With DFT-HSE06, we obtain for a Ta interstitial defect in silicon (Si) (charge 0, spin 1/2, about C3v symmetry, nucleus: Si with 4 Si at 2.32 to 2.48 Å and 1 Ta at 2.46 Å, 2.46 Å from the atom with the most spin, mean of 3 alike) (remark: sensitive to the k-mesh) a spin density integrated over the atom's Voronoi cell of 0.024 electrons, a s-orbital spin population in the atom's PAW sphere of -0.001 electrons, a p-orbital spin population in the atom's PAW sphere of -0.001 electrons and a d-projected spin magnetization within the atom's PAW sphere of 0.004 electrons.
With PBEsol on HSE06 geometries, we obtain for Mn on Hf's site in monoclinic HfO2 [P21/c] (charge -2, spin 5/2, about C1 symmetry, nucleus: Hf with 7 O at 1.96 to 2.28 Å, 3.83 Å from the atom with the most spin) a spin density integrated over the atom's Voronoi cell of 0.015 electrons.
With DD-PBE0 on HSE06 geometries, we obtain for the Al-C pair (Al<sub>Si</sub>–C<sub>Si</sub>) in beta-silicon nitride [P6<sub>3</sub>/m] (charge 0, spin 1/2, about C1 symmetry, nucleus: Si with 4 N at 1.71 to 1.75 Å, 3.32 Å from the atom with the most spin) a spin density integrated over the atom's Voronoi cell of 0.001 electrons.
Calculations on a Si self-interstitial in 4H-silicon carbide [P6<sub>3</sub>mc] (4H polytype, charge -1, spin 1/2, about C1 symmetry, nucleus: Si with 2 C at 1.84 to 1.87 Å and 4 Si at 2.04 to 2.55 Å, part of the defect, 2.04 Å from the atom with the most spin) with DFT-HSE06 (remark: this charge is never the stable one) yield a spin density integrated over the atom's Voronoi cell of 0.024 electrons, a p-orbital spin population in the atom's PAW sphere of 0.009 electrons and a d-projected spin magnetization within the atom's PAW sphere of 0.002 electrons.